DFT results

formula & system & theory & result \\
\hline
transition state of the gas-phase protolysis Rh(EtCp)(CO)2 + HCl → RhCl(CO)2 + EtCpH & singlet path; EtCpH: 1-ethylcyclopentadiene & ωB97X-D3(BJ) & interatomic distance R(H-C) of the incipient bond 1.30 Å; Mayer's bond order for the nascent hydrogen-carbon bond 0.52 \\
pre-reaction complex of the gas-phase protonolysis AlH(CH$_{3}$)$_{2}$ + (CH$_{3}$)$_{3}$CNH$_{2}$ → AlH((CH$_{3}$)$_{3}$CNH)(CH$_{3}$) + CH$_{4}$ & singlet spin state & ωB97X-D3(BJ) & r_H–C (bond formed during the reaction) 2.84 Å; Mayer bond order of the H–C bond formed in the reaction 0.00 \\